Calculated properties

With r2SCAN (Freysoldt), we obtain for threefold vacancy beside La in HfO2 at Δμ(O) = −2 eV (remark: Fermi level 2 eV below the conduction edge) a formation energy of 3.90 eV.